First-principles data

DFT (PBEsol) gives monoclinic (P21/c) ZrO2 with Si on 6.25% of the cation sites and uncompensated vacancies on 3.12% of the O sites (stress-free, one quasi-random Zr30Si2O62 cell) (remark: not checked against measurements) a mean static permittivity (at fixed strain) of 20.9, a mean optical permittivity of 5.70, a lowest principal static permittivity (at fixed strain) of 17.2, a middle principal static permittivity (at fixed strain) of 20.5 and a highest principal static permittivity (at fixed strain) of 25.0.
DFT (PBEsol) gives Y-doped t-HfO2 (P42/nmc, 6.25% cation substitution, 1.56% of O sites vacant for charge compensation, dopants filling successive cation planes normal to the polar-phase c axis) (relaxed lattice, Hf30Y2O63 simulation cell) (remark: the same calculation in r2SCAN+rVV10 missed its lab check; the cell is held, and may deform if free) a mean static permittivity (at fixed strain) of 64.0, a lowest principal static permittivity (at fixed strain) of 22.7, a middle principal static permittivity (at fixed strain) of 64.7 and a highest principal static permittivity (at fixed strain) of 104.6.
DFT-LDA predicts that Nd-doped anatase TiO2 with 2 Nd substituting for Ti and 1 oxygen vacancy per 16 formula units (most stable configuration found, cell and ions fully relaxed, P1 symmetry, ideal anatase axes (a ≤ b), single-domain response at fixed strain, T = 0 K) (remark: the same calculation in r2SCAN+rVV10 missed its lab check; a very soft mode makes the permittivity uncertain along one axis; functionals disagree over twofold along one direction; the cell is polar, so this may be a frozen ferroelectric's response) has a mean static permittivity of 59.8, a static permittivity along a of 31.8, a static permittivity along b of 125 and a static permittivity along c of 22.2.
DFT (PBEsol) predicts that monoclinic (P21/c) ZrO2 with Ca on 3.12% of the cation sites and compensating vacancies on 1.56% of the O sites (clamped to the polar phase's (111) plane at +3% biaxial strain, in its own lowest orientation, one quasi-random Zr31CaO63 cell) (remark: not checked against measurements) has a mean static permittivity (at fixed strain) of 22.1, a static permittivity normal to the film (at fixed strain, with its long axis at about 55° to the film's normal, its twofold axis at about 55° to the film's normal and the normal within its obtuse angle) of 22.4, a mean optical permittivity of 5.37, a lowest principal static permittivity (at fixed strain) of 18.0, a middle principal static permittivity (at fixed strain) of 23.3 and a highest principal static permittivity (at fixed strain) of 24.8.
r2SCAN+rVV10 predicts that P42/nmc Hf0.5Zr0.5O2 containing 12.5 cation% La, 6.25 cation% Ce and compensating vacancies on 3.12% of O sites (fully relaxed, single Hf13Zr13La4Ce2O62 SQS) (remark: this method missed its lab check; the tetragonal cell is distorted, and is tetragonal only on average) has a mean static permittivity (at fixed strain) of 31.6, a lowest principal static permittivity (at fixed strain) of 25.0, a middle principal static permittivity (at fixed strain) of 33.3 and a highest principal static permittivity (at fixed strain) of 36.4.
HSE06 hybrid DFT predicts that polar orthorhombic (Pca2_1) ZrO2, Gd on 6.25% of cation sites, Ti on 3.12% of cation sites, compensating O vacancies on 1.56% of O sites (fully relaxed, single Zr29Gd2TiO63 SQS) has a mean static permittivity (at fixed strain) of 27.2, a static permittivity along the long axis a (at fixed strain) of 21.1, a static permittivity along b (at fixed strain) of 27.9 and a static permittivity along the polar axis c (at fixed strain) of 32.6.
DFT (PBEsol) gives monoclinic HfO2, space group P21/c, doped with barium (6.25% of cation sites) and containing 3.12% compensating oxygen vacancies (epitaxially strained to the (001) plane of the polar phase at 0% biaxial strain, in its own lowest-energy orientation, single Hf30Ba2O62 SQS) (remark: not checked against measurements) a mean static permittivity (at fixed strain) of 19.4, a static permittivity normal to the film (at fixed strain, with its long axis along the film's normal and its twofold axis in the film's plane) of 16.5, a mean optical permittivity of 4.91, a lowest principal static permittivity (at fixed strain) of 16.2, a middle principal static permittivity (at fixed strain) of 20.7 and a highest principal static permittivity (at fixed strain) of 21.3.
r2SCAN meta-GGA predicts that polar orthorhombic (Pca21) ZrO2 with Gd on 12.5% of the cation sites, Ti on 6.25% of the cation sites and compensating vacancies on 3.12% of the O sites (stress-free, one quasi-random Zr26Gd4Ti2O62 cell) (remark: the polar phase is strongly distorted) has a mean static permittivity (at fixed strain) of 27.8, a static permittivity along the long axis a (at fixed strain) of 23.3, a static permittivity along b (at fixed strain) of 29.0 and a static permittivity along the polar axis c (at fixed strain) of 31.1.